Task: estimate the harmonic transition-state theory on r2SCAN+rVV10//rev-vdW-DF2 result for HCOOH(ad) → HCOO(ad) + H(ad) on Cp/Ru(10-15) (Cp precoverage 1.8 × 10¹⁴ cm⁻²) (lateral cell area: 1.69 nm²) (remark: the same calculation in rev-vdW-DF2 missed its lab check on clean surfaces' barriers).
Answer: 200 °C forward rate constant, log10(k/s⁻¹) 11.3, 300 °C forward rate constant, log10(k/s⁻¹) 11.8, 400 °C forward rate constant, log10(k/s⁻¹) 12.1 and log10 kb (s⁻¹ per site, unit coverages) at 300 °C -3.5

Task: estimate the harmonic transition-state theory on rev-vdW-DF2 result for (CH3)2NNH2* → N(CH3)2* + NH2* on CH2CHCH2/Ir(111) (CH2CHCH2 precoverage = 2.9 nm⁻²) (lateral cell area: 1.03 nm²) (remark: this method missed its lab check on clean surfaces' barriers; the layer rearranges into a higher form than its reference, and a lower one may exist; may be too fast, as any rise to the separated fragments isn't counted).
Answer: 200 °C forward rate constant, log10(k/s⁻¹) 11.2, 300 °C forward rate constant, log10(k/s⁻¹) 11.5 and 400 °C forward rate constant, log10(k/s⁻¹) 11.7

Task: estimate the harmonic transition-state theory on RPBE//rev-vdW-DF2 result for Rh(acac)3* ⟶ Rh(CH3C(O)CHC(CH2)O)(acac)2* + H* over Rh(211) at a precoverage of 5.6 Al nm⁻² (1.78 nm² cell, acac: acetylacetonate) (remark: may be too fast, as any rise to the separated fragments isn't counted; the reactant is unbound in this method, so this means little).
Answer: 200 °C forward rate constant, log10(k/s⁻¹) 8.7, 300 °C forward rate constant, log10(k/s⁻¹) 9.5 and 400 °C forward rate constant, log10(k/s⁻¹) 10.0

Q: What does harmonic transition-state theory on rev-vdW-DF2 give for MoOCl3* → MoCl3* + O* on Mo(110) precovered with 10.7 H/nm² (lateral cell area: 1.12 nm²) (remark: this method missed its lab check on clean surfaces' barriers; it may split as it lands; may be too fast, as any rise to the separated fragments isn't counted)?
A: The 200 °C forward rate constant, log10(k/s⁻¹) is 8.7, the 300 °C forward rate constant, log10(k/s⁻¹) is 9.4 and the 400 °C forward rate constant, log10(k/s⁻¹) is 9.9.

Task: estimate the harmonic transition-state theory on RPBE//rev-vdW-DF2 result for the decomposition of the OH adsorbate to H and O adatoms on aluminum-terminated NiAl(100).
Answer: 200 °C forward rate constant, log10(k/s⁻¹) 6.0, 300 °C forward rate constant, log10(k/s⁻¹) 7.2, 400 °C forward rate constant, log10(k/s⁻¹) 8.1 and log10 kb (s⁻¹ per site, unit coverages) at 300 °C 2.8

Q: What does harmonic transition-state theory on RPBE//rev-vdW-DF2 give for SiHCl3* → SiHCl2* + Cl* on F-precovered, Si-terminated NbSi2(10-12) (16.3 F/nm²) (lateral cell area: 1.53 nm²) (remark: the surface itself rearranges; the layer has a lower arrangement that the search missed; the barrier may be too high, as the path starts above the reactants' lowest state; the layer rearranges into a higher form than its reference, and a lower one may exist; may include a further rebuilding of the surface; the reactant is unbound in this method, so this means little)?
A: The 200 °C forward rate constant, log10(k/s⁻¹) is -48.1, the 300 °C forward rate constant, log10(k/s⁻¹) is -37.7 and the 400 °C forward rate constant, log10(k/s⁻¹) is -30.4.

Task: estimate the harmonic transition-state theory on RPBE//rev-vdW-DF2 result for the reaction Ti(cyclo[CCHCHCHCH])(CH3)2(Cp)* → Ti(CH3)2(Cp)* + cyclo[CCHCHCHCH]* on Si-terminated C49-TiSi2(021) (axes a < c < b) (remark: DFT didn't follow the whole path).
Answer: 200 °C forward rate constant, log10(k/s⁻¹) 0.9, 300 °C forward rate constant, log10(k/s⁻¹) 3.1, 400 °C forward rate constant, log10(k/s⁻¹) 4.6 and log10 kb (s⁻¹ per site, unit coverages) at 300 °C 6.0

Q: What does harmonic transition-state theory on RPBE//rev-vdW-DF2 give for surface SiH3N(CH3)2 splitting into N(CH3)2 and SiH3, all adsorbed, on Co/Si-terminated CoSi(100) precovered with 2.6 acac per nm² (1.56 nm² cell, acac: acetylacetonate) (remark: it may split as it lands; only an estimate, as no saddle converged; may be too fast, as any rise to the separated fragments isn't counted; the reactant is unbound in this method, so this means little)?
A: The 200 °C forward rate constant, log10(k/s⁻¹) is -7.1, the 300 °C forward rate constant, log10(k/s⁻¹) is -4.1 and the 400 °C forward rate constant, log10(k/s⁻¹) is -2.1.

Task: estimate the harmonic transition-state theory on rev-vdW-DF2 result for H loss from COOH* to give CO2* and H* on the Si-terminated (210) facet of HfSi (axis convention b < c < a) (remark: this method missed its lab check on barriers).
Answer: 200 °C forward rate constant, log10(k/s⁻¹) 9.1, 300 °C forward rate constant, log10(k/s⁻¹) 9.8, 400 °C forward rate constant, log10(k/s⁻¹) 10.3 and log10 kb (s⁻¹ per site, unit coverages) at 300 °C 2.4

Task: estimate the harmonic transition-state theory on r2SCAN+rVV10//rev-vdW-DF2 result for NH2* → NH* + H* on Si-terminated tetragonal MoSi2(112) with 16.9 preadsorbed Si atoms/nm² (lateral cell area: 1.24 nm²) (remark: the same calculation in rev-vdW-DF2 missed its lab check on clean surfaces' barriers; the surface itself rearranges; the layer rearranges into a lower form than its reference; the layer has a lower arrangement that the search missed; counts from the reactant's rearranged layer).
Answer: 200 °C forward rate constant, log10(k/s⁻¹) 0.6, 300 °C forward rate constant, log10(k/s⁻¹) 2.7 and 400 °C forward rate constant, log10(k/s⁻¹) 4.2

Q: What does harmonic transition-state theory on RPBE//rev-vdW-DF2 give for the reaction SiH3CH3* → SiH2CH3* + H* on Si-terminated IrSi(011) (axes b < a < c) precovered with 2.5 CH2CHCH2 per nm² (lateral cell area: 1.57 nm²) (remark: the reactant is unbound in this method, so this means little)?
A: The 200 °C forward rate constant, log10(k/s⁻¹) is 2.2, the 300 °C forward rate constant, log10(k/s⁻¹) is 3.8 and the 400 °C forward rate constant, log10(k/s⁻¹) is 4.9.

Q: What does harmonic transition-state theory on r2SCAN+rVV10//rev-vdW-DF2 give for the reaction cod* → cyclo[CH2CH2CHCHCH2CHCHCH]* + H* on Al/Cu-terminated η2-CuAl(001) (axes b < c < a) (cod: 1,5-cyclooctadiene) (remark: the same calculation in rev-vdW-DF2 missed its lab check on barriers)?
A: The 200 °C forward rate constant, log10(k/s⁻¹) is 3.6, the 300 °C forward rate constant, log10(k/s⁻¹) is 5.1, the 400 °C forward rate constant, log10(k/s⁻¹) is 6.2, the log10 kb (s⁻¹ per site, unit coverages) at 300 °C is 7.0 and the log10 of the reaction probability per gas-surface collision at 300 °C is -1.2.